First-principles data

Compound; Symmetry; Functional; Lowest ω_opt(Γ) (< 0 if imaginary) [cm⁻¹]
Ga4AlSb4As; I-4m2, No. 119; HSE06; 49.13